Computed values

Within r2SCAN, Rb2Sn2Te3(211) [I213] is found to have a surface energy of 0.17 J/m².

CaPd(010) [Cmcm] was studied in PBEsol, where its surface energy equals 0.59 J/m².

PdSe6V2(40-3) [C2/m] was studied in r²SCAN+rVV10, where its surface energy equals 0.27 J/m².

Within r2SCAN, Hf9Mg5N14(171) [C2/m] is found to have a surface energy of 1.44 J/m².

AgHgPd2(213) [I4/mmm] was studied in r2SCAN, where its surface energy equals 1.23 J/m².

As4Cd4Si(100) [I41/amd] was studied in r²SCAN+rVV10, where its surface energy equals 0.48 J/m².

The (001) surface of MoO3 [Pbcn] was studied in r2SCAN, where its surface energy equals 0.29 J/m².

dysprosium pyrosilicate(01-1) [P-1] was studied in r2SCAN, where its surface energy equals 1.25 J/m².

Within PBEsol, the (010) surface of Zn2HfTiN4 [Pc] is found to have a surface energy of 1.42 J/m².

Within r2SCAN, FeNiPt(011) [Imm2] is found to have a surface energy of 2.12 J/m².

BiTe3Y4(100) [Pm-3m] was studied in PBEsol, where its surface energy equals 0.44 J/m².

The (-122) surface of AlMo3O8 [P-1] was studied in r2SCAN, where its surface energy equals 1.23 J/m².

Within r²SCAN+rVV10, BiLiSe2(01-11) [P3m1] is found to have a surface energy of 0.43 J/m².

The (101) surface of CdAlSiAs3 [Cc] was studied in r2SCAN, where its surface energy equals 0.71 J/m².

Within r2SCAN, AlGeO6SiTl(101) [I41/a] is found to have a surface energy of 0.86 J/m².

Within r2SCAN, C3Re2U2(31-1) [C2/m] is found to have a surface energy of 1.65 J/m².

Within r2SCAN, the (30-31) surface of HfTi3 [P63/mmc] is found to have a surface energy of 2.11 J/m².

AcAl2LaO6(101) [P4/mmm] was studied in r2SCAN, where its surface energy equals 1.58 J/m².

Within r2SCAN, PSTaW(001) [Pmm2] is found to have a surface energy of 0.86 J/m².

Within r²SCAN+U, the (312) surface of GeWO4 [P213] (remark: perhaps lowered by a distortion) is found to have a surface energy of 0.26 J/m².

Within r2SCAN, calcium monotelluride(10-10) [P63/mmc] is found to have a surface energy of 0.51 J/m².

GaO12ScTa2Ti2(010) [Cmm2] was studied in r2SCAN, where its surface energy equals 0.85 J/m².

Within r²SCAN+rVV10, Sb4Te10W3Zr3(02-21) [R3m] (remark: may be polar) is found to have a surface energy of 0.90 J/m².

Al5Sb3Te3(110) [Pmm2] was studied in r²SCAN+rVV10, where its surface energy equals 0.69 J/m².